DFT results

compound; case; theory; net spin magnetic moment per cell [μB]
wurtzite BeO; point defect Pt_Be, 1 in 18; DFT-r2SCAN; 2